Formula; Case; Method; Remark; Result
gas-phase reaction Ir(EtCp)(CO)2 + NH3 → Ir(NH2)(CO)2 + EtCpH; -; CCSD(T)//PBE0-D3(BJ); "not checked against measurements; the saddle lies below the separated products; the barrier from the reactants' complex may be much higher"; one-step enthalpic barrier at 298 K, measured from the isolated reactants 118.7 kJ mol⁻¹
GaN (wurtzite), Zn content 4.17% and Sn content 4.17% of cation sites; stress-free, one quasi-random Ga44Zn2Sn2N48 cell; LDA; not checked against measurements; longitudinal wave velocity along the c axis at constant electric displacement 7.96 km/s
gas-phase electron-impact dissociative ionization e + GaFI → GaF⁺ + I + 2e; -; CCSD(T)//ωB97X-D3(BJ); not checked against measurements; thermodynamic threshold energy at 0 K 11.27 eV
gas-phase dissociative electron attachment e⁻ + Mo(NtBu)Cl2 → MoCl2 + NtBu⁻; -; ωB97M-V//ωB97X-D3(BJ); not checked against measurements; thermodynamic threshold energy at 0 K 4.51 eV
polar orthorhombic (Pca21) ZrO2 with Cd on 9.38% of the cation sites and compensating vacancies on 4.69% of the O sites; stress-free, one quasi-random Zr29Cd3O61 cell; HSE; "not checked against measurements; the polar phase is strongly distorted"; one third of the trace of the optical dielectric tensor 4.57
thermal ALD of Mo on Mo(110) from Mo(PhMe)2, then HI, then H2; doses: 10 Pa for 2 s then 100 Pa for 10 s then 100 Pa for 10 s, with 5 s purges; a mean-field microkinetic model on r²SCAN+rVV10//rev-vdW-DF2 (worse than guessing on published processes); "this model missed its lab check; the model has no sink for the precursor's carbon, so any that stays limits growth; no growth of Mo, with solid MoC favoured; that may be false, as this functional puts deposition too far uphill; not yet steady"; net Mo GPC at 200 °C 0.00 atoms/nm²
isolated slab with 5 metal-atom layers built from bulk ferroelectric Pca21 Hf₀.₅Zr₀.₅O₂ in the (111) orientation; polar axis c, Hf and Zr in alternate planes, with 1 HF taken up on each face per 45 Å² cell; r²SCAN+rVV10; not checked against measurements; "effective CN in cation plane 1, counted from the surface toward which the polarization points 5.9; effective CN in cation plane 2, counted from the surface toward which the polarization points 6.7; effective CN in cation plane 3, counted from the surface toward which the polarization points 6.6; effective CN in cation plane 4, counted from the surface toward which the polarization points 6.5; effective CN in cation plane 5, counted from the surface toward which the polarization points 6.0"
Br⁻ formation from gaseous HfCl₂Br₂ by electron-induced ion-pair dissociation, leaving HfCl₂Br⁺; -; r²SCAN-D4//ωB97X-D3(BJ); not checked against measurements; thermodynamic threshold energy at 0 K 8.95 eV
β-Si₃N₄(0001) with 6.0 OH/nm² and 6.0 NH/nm²; "reaction Ru(tmm)(CO)3 → Ru(tmm)(CO)2* + CO (Ru(tmm)(CO)3 = tricarbonyl(trimethylenemethane)ruthenium) at a full inhibitor layer of (dimethylamino)trimethylsilane (bound by SiMe3(NMe2) + H* → SiC3H9* + C2H7N; 2.0 per nm²), less one molecule per cell,, 1.50 nm² cell"; rev-vdW-DF2//r²SCAN+rVV10; "not checked against measurements; the slab has a lower form"; "adsorbed-product state energy with respect to the isolated reactants 0.74 eV; overall reaction energy, separated reactants to separated products 0.86 eV"
hydroxylated monoclinic HfO2(-111), with 2.3 terminal OH and 2.3 bridging OH per nm²; "surface Hf atom (bonded to 6 O, and to O of the adsorbate; 1.8 Å below the adsorbate-free surface's top heavy atom) beside intact adsorbed acetic acid, coverage 0.76 per nm²"; r²SCAN on r²SCAN+rVV10 geometries; at best metastable, as a reacted form is lower; "net Bader charge of the hafnium atom in the ground state 2.69 e; Bader charge on core-ionised Hf, counting the hole's positive charge 2.83 e"
formation of Al* and Cl* from AlCl* on a RuAl(100) slab with Al termination; -; RPBE//rev-vdW-DF2; this method puts whole depositions too far uphill; reaction energy E_rxn, non-interacting separate adsorbates -0.24 eV
reaction of adsorbed NH₃ with adsorbed I to form adsorbed NH₂ and HI on the N-terminated (101̄1) surface of ε-TaN; -; harmonic transition-state theory on optB88-vdW//rev-vdW-DF2; the same calculation in rev-vdW-DF2 missed its lab check on barriers; "base-10 logarithm of the per-site forward rate constant in s⁻¹ at 200 °C and unit coverages -10.0; base-10 logarithm of the per-site forward rate constant in s⁻¹ at 300 °C and unit coverages -6.1; base-10 logarithm of the per-site forward rate constant in s⁻¹ at 400 °C and unit coverages -3.3; log10 of the backward rate constant in site⁻¹ s⁻¹ at 300 °C and unit coverages 4.3"